Relaxed structures from a DFT study of the reaction CH3CH2I* → CH3CHI* + H* on Ir(111) precovered with 2.9 CH2CHCH2 per nm²

They can include metastable forms and reference structures, such as a clean host or a free molecule. Learned potentials proposed many of the starting structures, and made any amorphous part.

A slab (C9H15Ir96), relaxed in rev-vdW-DF2 with the first 64 atoms held:
120
Lattice="10.9144 0 0 -5.4572 9.4522 0 0 0 30" pbc="T T F"
Ir 1.364 0.788 6
Ir 4.093 0.788 6
Ir 6.822 0.788 6
Ir 9.55 0.788 6
Ir 0 3.151 6
Ir 2.729 3.151 6
Ir 5.457 3.151 6
Ir 8.186 3.151 6
Ir -1.364 5.514 6
Ir 1.364 5.514 6
Ir 4.093 5.514 6
Ir 6.822 5.514 6
Ir -2.729 7.877 6
Ir 0 7.877 6
Ir 2.729 7.877 6
Ir 5.457 7.877 6
Ir 0 0 8.228
Ir 2.729 0 8.228
Ir 5.457 0 8.228
Ir 8.186 0 8.228
Ir -1.364 2.363 8.228
Ir 1.364 2.363 8.228
Ir 4.093 2.363 8.228
Ir 6.822 2.363 8.228
Ir -2.729 4.726 8.228
Ir 0 4.726 8.228
Ir 2.729 4.726 8.228
Ir 5.457 4.726 8.228
Ir -4.093 7.089 8.228
Ir -1.364 7.089 8.228
Ir 1.364 7.089 8.228
Ir 4.093 7.089 8.228
Ir 0 1.575 10.456
Ir 2.729 1.575 10.456
Ir 5.457 1.575 10.456
Ir 8.186 1.575 10.456
Ir -1.364 3.938 10.456
Ir 1.364 3.938 10.456
Ir 4.093 3.938 10.456
Ir 6.822 3.938 10.456
Ir -2.729 6.301 10.456
Ir 0 6.301 10.456
Ir 2.729 6.301 10.456
Ir 5.457 6.301 10.456
Ir -4.093 8.665 10.456
Ir -1.364 8.665 10.456
Ir 1.364 8.665 10.456
Ir 4.093 8.665 10.456
Ir 1.364 0.788 12.684
Ir 4.093 0.788 12.684
Ir 6.822 0.788 12.684
Ir 9.55 0.788 12.684
Ir 0 3.151 12.684
Ir 2.729 3.151 12.684
Ir 5.457 3.151 12.684
Ir 8.186 3.151 12.684
Ir -1.364 5.514 12.684
Ir 1.364 5.514 12.684
Ir 4.093 5.514 12.684
Ir 6.822 5.514 12.684
Ir -2.729 7.877 12.684
Ir 0 7.877 12.684
Ir 2.729 7.877 12.684
Ir 5.457 7.877 12.684
Ir 1.368 2.338 14.9
Ir -1.355 2.356 14.903
Ir 4.107 2.353 14.899
Ir 6.83 2.366 14.911
Ir -2.716 4.726 14.932
Ir -0.003 4.715 14.898
Ir 2.737 4.722 14.91
Ir 5.48 4.732 14.895
Ir -4.079 7.091 14.913
Ir -1.364 7.086 14.92
Ir 1.357 7.096 14.893
Ir 4.101 7.101 14.904
Ir -5.451 9.442 14.932
Ir -2.722 9.44 14.914
Ir 0.001 9.45 14.931
Ir 2.727 9.447 14.903
Ir 8.198 1.569 17.019
Ir 0.022 6.253 17.048
Ir 2.772 1.592 17.051
Ir 1.389 3.924 17.075
Ir 4.108 3.947 17.072
Ir 2.723 6.287 17.075
Ir 5.431 6.308 17.051
Ir -4.052 8.675 17.15
Ir 0.018 1.556 17.176
Ir 5.482 1.607 17.17
Ir -1.327 3.898 17.168
Ir 6.836 3.948 17.177
Ir -2.753 6.313 17.151
Ir -1.352 8.626 17.153
Ir 1.355 8.654 17.174
Ir 4.058 8.658 17.165
C 0.016 0.653 19.169
C 5.922 1.142 19.203
C -1.932 3.759 19.205
C 7.626 4.38 19.169
C -3.233 5.868 19.185
C -0.721 8.417 19.183
C 0.597 9.108 19.171
C 4.255 9.244 19.206
C -4.183 9.312 19.182
H 2.15 0.458 19.475
H 6.831 1.656 19.545
H 6.729 6.326 19.488
H -0.644 7.361 19.479
H 8.813 0.315 19.559
H 8.978 2.716 19.551
H 5.052 1.505 19.776
H 0.003 1.558 19.803
H 6.851 3.914 19.804
H -1.186 4.337 19.776
H -2.405 6.288 19.781
H 4.386 8.305 19.77
H -4.228 8.389 19.785
H 1.385 8.667 19.806
H -1.498 8.922 19.782
